Computed values

crystal; space group; system; theory; density of states within about 0.4 eV of the Fermi level [states/eV per atom]
D022 TaAl3; I4/mmm; -; v2-sregTM; 0.179
1T-TiSe2; P-3m1; lutetium dopant on a titanium site, 11.1% Lu-doped; DFT (PBEsol); 0.283